Calculated properties

Formula	Functional	Remark	Result
Fm-3m Al(111) on Pnna BiNbO4(010)	r2SCAN+rVV10 with HSE06 band edges	this method failed a lab check: a barrier's change between two metals on one substrate	electron barrier 1.47 eV; hole barrier 2.67 eV
orthorhombic Zr<sub>3</sub>AlN(001) deposited on tetragonal Si<sub>3</sub>Ge(210) [diamond structure (310)]	r2SCAN+rVV10 with HSE06 band edges	this method failed a lab check: a barrier's change between two metals on one substrate	electron barrier 0.419 eV; hole barrier 0.406 eV
amorphous Ti0.9La0.1O1.95 on GaN	r2SCAN with hybrid band edges	a learned potential made the glass; this method failed a lab check: barrier for electrons	electron barrier 0.713 eV
cubic TiN(100) deposited on cubic BeS(100)	r2SCAN+rVV10 with HSE06 band edges	this method failed a lab check: a barrier's change between two metals on one substrate	electron barrier 1.87 eV; hole barrier 2.21 eV
CsCl-type HoHg(111) deposited on rhombohedral NiTiO<sub>3</sub>(0001)	r2SCAN+rVV10 with HSE06 band edges	this method failed a lab check: a barrier's change between two metals on one substrate; 4f levels left out	electron barrier 0.880 eV; hole barrier 3.29 eV
Li/ZnSe(110) Schottky contact	r2SCAN with HSE06 band edges	this method failed a lab check: a barrier's change between two contacts on one III–V crystal; this method failed a lab check: a barrier's change between two nitrides or other such compounds on Si or Ge	electron barrier -0.359 eV; hole barrier 2.65 eV
Im-3m Ta(110) on F-43m SiGe(110)	r2SCAN+rVV10 with HSE06 band edges	this method failed a lab check: a barrier's change between two metals on one substrate	electron barrier 0.657 eV; hole barrier 0.351 eV
tetragonal Fe<sub>2</sub>B(001) deposited on cubic BeSe(100)	r2SCAN+rVV10 with HSE06 band edges	this method failed a lab check: a barrier's change between two metals on one substrate	electron barrier 2.05 eV; hole barrier 1.29 eV